| formula | symmetry | method | result |
|---|---|---|---|
| SrAg2Ga2 | I4/mmm, tetragonal | r2SCAN | intraband plasma frequency 5.28 eV; root-mean-square Fermi velocity 7.49 ×10⁵ m/s; ρ_0λ product 14.4 ×10⁻¹⁶ Ω m²; minimum plasma frequency 4.85 eV; maximum plasma frequency 6.07 eV; product of bulk resistivity and mean free path (ρ_0λ) along the optimal axis 12.5 ×10⁻¹⁶ Ω m² |
| Mg2Cu2Zn | C2/c, monoclinic | r2SCAN | intraband plasma frequency 6.29 eV; root-mean-square Fermi velocity 9.19 ×10⁵ m/s; ρ_0λ product 12.3 ×10⁻¹⁶ Ω m²; minimum plasma frequency 5.57 eV; maximum plasma frequency 6.81 eV; product of bulk resistivity and mean free path (ρ_0λ) along the optimal axis 10.8 ×10⁻¹⁶ Ω m² |
| Zr7PS12 | R-3 | r2SCAN | intraband plasma frequency 1.65 eV; root-mean-square Fermi velocity 2.88 ×10⁵ m/s; ρ_0λ product 55.0 ×10⁻¹⁶ Ω m²; minimum plasma frequency 1.53 eV; maximum plasma frequency 1.70 eV; product of bulk resistivity and mean free path (ρ_0λ) along the optimal axis 51.6 ×10⁻¹⁶ Ω m² |
| Ba2Pt2GaSn3 | Cm, monoclinic | r2SCAN | intraband plasma frequency 3.66 eV; root-mean-square Fermi velocity 6.06 ×10⁵ m/s; ρ_0λ product 23.3 ×10⁻¹⁶ Ω m²; minimum plasma frequency 2.89 eV; maximum plasma frequency 3.99 eV; product of bulk resistivity and mean free path (ρ_0λ) along the optimal axis 19.8 ×10⁻¹⁶ Ω m² |
| LaY2Zr | R3m, rhombohedral | r2SCAN | intraband plasma frequency 2.66 eV; root-mean-square Fermi velocity 2.85 ×10⁵ m/s; ρ_0λ product 21.5 ×10⁻¹⁶ Ω m²; minimum plasma frequency 1.54 eV; maximum plasma frequency 3.07 eV; product of bulk resistivity and mean free path (ρ_0λ) along the optimal axis 16.6 ×10⁻¹⁶ Ω m² |
| CaMg2Al | Cmcm, orthorhombic | r2SCAN | intraband plasma frequency 4.13 eV; root-mean-square Fermi velocity 5.92 ×10⁵ m/s; ρ_0λ product 18.3 ×10⁻¹⁶ Ω m²; minimum plasma frequency 3.89 eV; maximum plasma frequency 4.39 eV; product of bulk resistivity and mean free path (ρ_0λ) along the optimal axis 17.4 ×10⁻¹⁶ Ω m² |
| PdBi | P21/c, monoclinic | r2SCAN | intraband plasma frequency 4.86 eV; root-mean-square Fermi velocity 6.65 ×10⁵ m/s; ρ_0λ product 14.7 ×10⁻¹⁶ Ω m²; minimum plasma frequency 4.76 eV; maximum plasma frequency 4.95 eV; product of bulk resistivity and mean free path (ρ_0λ) along the optimal axis 14.1 ×10⁻¹⁶ Ω m² |
| Hf4PdC3 | R-3m, rhombohedral | r2SCAN | intraband plasma frequency 3.17 eV; root-mean-square Fermi velocity 3.75 ×10⁵ m/s; ρ_0λ product 20.4 ×10⁻¹⁶ Ω m²; minimum plasma frequency 2.65 eV; maximum plasma frequency 3.40 eV; product of bulk resistivity and mean free path (ρ_0λ) along the optimal axis 17.1 ×10⁻¹⁶ Ω m² |
| Ni4Pt3 | I4/mmm, tetragonal | r2SCAN | intraband plasma frequency 6.32 eV; root-mean-square Fermi velocity 4.93 ×10⁵ m/s; ρ_0λ product 7.51 ×10⁻¹⁶ Ω m²; minimum plasma frequency 5.27 eV; maximum plasma frequency 6.79 eV; product of bulk resistivity and mean free path (ρ_0λ) along the optimal axis 6.44 ×10⁻¹⁶ Ω m² |
| NiCuAu4 | C2/m | r2SCAN | intraband plasma frequency 6.44 eV; root-mean-square Fermi velocity 8.28 ×10⁵ m/s; ρ_0λ product 10.9 ×10⁻¹⁶ Ω m²; minimum plasma frequency 5.96 eV; maximum plasma frequency 6.96 eV; product of bulk resistivity and mean free path (ρ_0λ) along the optimal axis 9.92 ×10⁻¹⁶ Ω m² |
| ScRh5Ga4 | P4/mmm, tetragonal | r2SCAN | intraband plasma frequency 3.70 eV; root-mean-square Fermi velocity 4.57 ×10⁵ m/s; ρ_0λ product 19.0 ×10⁻¹⁶ Ω m²; minimum plasma frequency 3.15 eV; maximum plasma frequency 3.95 eV; product of bulk resistivity and mean free path (ρ_0λ) along the optimal axis 16.0 ×10⁻¹⁶ Ω m² |
| Sc6Ag5Al | Cmmm, orthorhombic | r2SCAN | intraband plasma frequency 3.39 eV; root-mean-square Fermi velocity 3.58 ×10⁵ m/s; ρ_0λ product 16.4 ×10⁻¹⁶ Ω m²; minimum plasma frequency 3.15 eV; maximum plasma frequency 3.53 eV; product of bulk resistivity and mean free path (ρ_0λ) along the optimal axis 15.1 ×10⁻¹⁶ Ω m² |
| MgCoRuGe | F-43m | r2SCAN | intraband plasma frequency 4.69 eV; root-mean-square Fermi velocity 6.28 ×10⁵ m/s; ρ_0λ product 14.3 ×10⁻¹⁶ Ω m² |
| Gd3Cu4Sn4 | Immm | r2SCAN | intraband plasma frequency 2.98 eV; root-mean-square Fermi velocity 5.90 ×10⁵ m/s; ρ_0λ product 34.5 ×10⁻¹⁶ Ω m²; minimum plasma frequency 2.43 eV; maximum plasma frequency 3.54 eV; product of bulk resistivity and mean free path (ρ_0λ) along the optimal axis 25.5 ×10⁻¹⁶ Ω m² |
| La11Rh4In9 | Cmmm, orthorhombic | r2SCAN | intraband plasma frequency 2.41 eV; root-mean-square Fermi velocity 2.96 ×10⁵ m/s; ρ_0λ product 27.5 ×10⁻¹⁶ Ω m²; minimum plasma frequency 1.62 eV; maximum plasma frequency 3.35 eV; product of bulk resistivity and mean free path (ρ_0λ) along the optimal axis 15.5 ×10⁻¹⁶ Ω m² |
| YCoZn | Amm2, orthorhombic | r2SCAN | intraband plasma frequency 2.45 eV; root-mean-square Fermi velocity 2.49 ×10⁵ m/s; ρ_0λ product 22.9 ×10⁻¹⁶ Ω m²; minimum plasma frequency 2.13 eV; maximum plasma frequency 2.85 eV; product of bulk resistivity and mean free path (ρ_0λ) along the optimal axis 17.7 ×10⁻¹⁶ Ω m² |